At the r2SCAN+rVV10 level, the reaction O-H* + B(NMe2)3 → O-B(NMe2)2* + HNMe2 (first ligand exchange) on (101) surface of α-cristobalite SiO$_2$ with 4.9 Q³ silanols per nm² (simulation cell of area 1.63 nm²) shows a zero-point correction to the activation barrier (from the adsorbed state) of 0.06 eV, a zero-point correction to the transition-state energy (relative to the separated reactants) of 0.07 eV, a zero-point correction to the adsorption energy before reaction of 0.01 eV and a zero-point correction to the reaction energy (from the separated reactants to the separated products) of -0.02 eV.